Crystal & Case & Functional & Remark & TS energy relative to separated reactants [eV] & Reaction barrier from the adsorbed state [eV] & E$_{TS}$(inhibited) − E$_{TS}$(uninhibited), each at its best site [eV] \\
\hline
amorphous SiO2 with 4.1 OH per nm² & reaction O-H* + Hf(MeCp)2Me2 → O-Hf(MeCp)2Me* + CH4 (Hf(MeCp)2Me2 = dimethylbis(methylcyclopentadienyl)hafnium) at a full inhibitor layer of (dimethylamino)trimethylsilane (bound by SiMe3(NMe2) + H* → SiC3H9* + C2H7N; 2.8 per nm²), 1.45 nm² cell & rev-vdW-DF2//r2SCAN+rVV10 & not checked against measurements; from a constrained structure, not a true saddle; one patch of a glass that a learned potential made; the slab has a lower form & 1.89 & 2.49 & 2.35 \\